Calculated properties

formula & case & theory & remark & result \\
\hline
hydroxylated m-HfO$_{2}$($\bar{1}$11) (2.3 terminal OH and 2.3 μ-OH per nm²) & band of the bend of OH bonded to two Hf (the 3rd highest in wavenumber of 5 such; 2 modes per cell) at the reacting site before the step O-H* + RuCp2 → O-Ru(C5H5)* + CpH, cell covering 1.3 square nanometres & r2SCAN+rVV10 & such values missed their lab check in r2SCAN+rVV10 & intensity-weighted mean harmonic frequency 832 cm⁻¹; harmonic vibrational frequency upon H-to-D isotopic substitution 625 cm⁻¹ \\
otherwise hydrogen-covered silicon (110) face & band of the bend of SiH bonded to three Si (4 modes per cell) beside the reacting site before the step Ge2H6(g) → GeH3* + GeH3* (at two bonded surface atoms (bare Ge and bare Ge)), cell covering 1.3 square nanometres & PBEsol & - & intensity-weighted mean harmonic frequency 590 cm⁻¹ \\
a-SiO$_{2}$ (4.1 OH/nm²) & loss peak (mostly the O-H stretch of OH bonded to Si) in the infrared difference spectrum (after less before, reacting groups only, field normal to the surface, 20 cm-1 line width) of the step O-H* + O-Ru(C5H5)* → (O)2Ru* + CpH (earlier: RuCp2 binds at O-H and loses Cp as CpH), cell covering 1.5 square nanometres & r2SCAN+rVV10 & such values missed their lab check in r2SCAN+rVV10; one small patch, and a learned potential made the glass; the product may have lower forms & harm. freq. 3845 cm⁻¹ \\
cubic Y$_{2}$O$_{3}$ & H–vacancy complex (H$_\text{i}$–V$_\text{O}$), charge -1, C1 symmetry, local vibrational mode: the 2nd highest of 3 & PBEsol at r2SCAN's lattice & - & harm. freq. 1070 cm⁻¹ \\
β-Si$_{3}$N$_{4}$(0001) with 6.0 NH$_{2}$/nm² and 6.0 NH/nm² & band of the antisymmetric N-H stretch of weakly hydrogen-bonded NH2 bonded to Hf and Si (one mode per cell) at the reacting site before the step N-HfCl3* + N2H4 → N-HfCl2(NHNH2)* + HCl (earlier: HfCl4 binds at N-H and loses Cl as HCl), cell covering 1.5 square nanometres & r2SCAN+rVV10 & such values missed their lab check in r2SCAN+rVV10 & harm. freq. 3559 cm⁻¹; harmonic vibrational frequency upon H-to-D isotopic substitution 2623 cm⁻¹ \\
hydroxylated α-Al$_{2}$O$_{3}$(0001) surface with 15.3 bridging OH groups per nm² & band of the antisymmetric C-H stretch of CH3 bonded to C (2 modes per cell) at the reacting site after the step O-H* + Ru(EtCp)2 → O-Ru(EtCp)* + EtCpH, cell covering 1.4 square nanometres & r2SCAN+rVV10 & such values missed their lab check in r2SCAN+rVV10; the product may have lower forms & intensity-weighted mean harmonic frequency 3084 cm⁻¹; Morse-corrected vibrational frequency 2954 cm⁻¹; harmonic vibrational frequency upon H-to-D isotopic substitution 2283 cm⁻¹ \\
Mo(110) with no preadsorbed species & band of the C-H stretch of CH3 bonded to Mo and Si (the highest in wavenumber of 3 such; 2 modes per cell) at the reacting site after the step SiHMe3 → SiMe3* + H*, cell covering 1.1 square nanometres & rev-vdW-DF2 & such values missed their lab check in r2SCAN+rVV10; the product may have lower forms & intensity-weighted mean harmonic frequency 2942 cm⁻¹ \\
a-InGaZnO$_{4}$ (6.9 OH/nm²) & band of the O-H stretch of OH bonded to Ga and In (one mode per cell) at the reacting site before the step O-H* + SiH3(NiPr2) → O-SiH3* + HNiPr2, cell covering 1.2 square nanometres & PBEsol & such values missed their lab check in r2SCAN+rVV10; one small patch, and a learned potential made the glass & harm. freq. 3670 cm⁻¹ \\